Compound	System	Theory	Remark	Result
reaction Sc(Me-amd)Cp2* → Sc(cyclo[CCHCHCHCH])(Me-amd)(Cp)* + H* on Al/Sc-terminated Al3Sc(111)	Me-amd: N,N'-dimethylacetamidinate	harmonic transition-state theory on r2SCAN+rVV10//rev-vdW-DF2	the same calculation in rev-vdW-DF2 missed its lab check on barriers; a lower path, on which other bonds change too, may exist	log10 of the forward rate constant in s⁻¹ (200 °C) 3.2; log10 of the forward rate constant in s⁻¹ (300 °C) 5.0; log10 of the forward rate constant in s⁻¹ (400 °C) 6.3; log10 of the backward rate constant in s⁻¹ (300 °C, per site at unit coverages) -5.1; log10 of the reaction probability per collision from the gas (300 °C) -3.5
SiMeCl3 adsorbed on bare TiN(100)	molecular adsorption, coverage 0.86 nm⁻²	rev-vdW-DF2	the same calculation in r2SCAN+rVV10 missed its lab check; at best metastable, as a reacted form is lower in r2SCAN+rVV10	adsorption energy (negative if bound) -1.51 eV